Task: estimate the DFT-r2SCAN result for Pr(HF)(BF4)2F (space group P21/m).
Answer: stiffness coefficient c44 28.3 GPa, stiffness coefficient c55 34.5 GPa, stiffness coefficient c66 18.4 GPa, stiffness coefficient c15 -2.4 GPa, stiffness coefficient c25 6.3 GPa and stiffness coefficient c35 -1.5 GPa

Task: estimate the DFT-r2SCAN result for orthorhombic W₃FeB₄ (space group Pmm2).
Answer: stiffness coefficient c11 586 GPa, stiffness coefficient c12 201 GPa, stiffness coefficient c13 192 GPa, stiffness coefficient c22 533 GPa, stiffness coefficient c23 222 GPa and stiffness coefficient c33 548 GPa

Task: estimate the r2SCAN with spin–orbit coupling result for C11H20N2O3 (space group P1).
Answer: SOC-induced valence-band spin splitting 3 meV and energy separation of the spin-split conduction bands 0.00 meV

Q: What does r2SCAN+U shifted to the HSE06 gap give for BaFeNpO5 (space group C2/c)?
A: The calculated absorption onset relative to the band gap is 0.70 eV, the direct absorption edge (α = 10 μm⁻¹) is 3.36 eV, the α at 589 nm (direct transitions only) is 0.00 per μm and the ideal solar cell efficiency for a 0.5 μm thick absorber with direct absorption only is 11.6 %.

Task: estimate the DFT-HSE06 result for trigonal CaVAsO₆ (space group P3̄1c).
Answer: calculated smallest direct band-gap energy Eg,dir 3.15 eV and calculated fundamental gap including spin–orbit effects 3.11 eV

Task: estimate the r2SCAN+rVV10 result for C8H14B2F8N2 (space group P21/c).
Answer: VB1–VB2 splitting 0.00 eV

Q: What does DFT-r2SCAN give for Y2RuPdAl4 (space group Amm2)?
A: The stiffness coefficient c11 is 142 GPa, the stiffness coefficient c12 is 95.3 GPa, the stiffness coefficient c13 is 50.3 GPa, the stiffness coefficient c22 is 172 GPa, the stiffness coefficient c23 is 71.5 GPa and the stiffness coefficient c33 is 110 GPa.

Q: What does DFT-r2SCAN give for orthorhombic NaBa₃Gd₃Si₆O₂₀ (space group Ama2)?
A: The formation energy per atom is -3.31 eV atom⁻¹.